Calculated properties

Within r2SCAN+U, Ba2FeCrO8 [I-4] is found to have an atomic volume of 15.6 Å³/atom.